## 2H-tin(IV) sulfide in P-3m1, #164, sheet, layer count 4
PBE+D3(BJ) results
electron affinity: 5.20 eV
expt.: SnS2 (P-3m1): electron affinity 4.16 eV (single crystal, 300 K, slight surface contamination, possible band bending, XPS and IPES)